DFT results

reduced-density amorphous InGaZnO4 (ρ = 5.53 g cm⁻³), O atom (bonded to 3 In at 2.01 to 2.59 Å), quenched sample no. 4, free of defects
functional: r²SCAN
remark: such values missed their lab check; a learned potential made the glass
¹⁷O NMR quadrupolar coupling parameter C_Q: 4.80 MHz
quadrupolar asymmetry parameter η_Q: 0.30